Q: What does DFT-HSE06 give for Cl2Cu2S2SiZn2 (I-4m2)?
A: The calculated direct band gap is 2.69 eV, the mass density is 3.78 g cm⁻³ and the E_hull (compound itself excluded from the hull) is 226 meV/atom.

Task: estimate the DFT-HSE06 result for Be3SeS2 (Cc).
Answer: calculated direct band gap 4.01 eV, calculated band gap in the presence of spin-orbit coupling 3.69 eV, mass density 3.11 g cm⁻³ and E_hull (compound itself excluded from the hull) 10 meV/atom

Task: estimate the r2SCAN+rVV10 result for AlAs2GaSi6 (R3m).
Answer: calculated direct band gap 1.30 eV

Task: estimate the DFT-HSE06 result for AsBiO3 (P21/c).
Answer: calculated direct band gap 4.23 eV, mass density 6.76 g cm⁻³ and E_hull (compound itself excluded from the hull) -34 meV/atom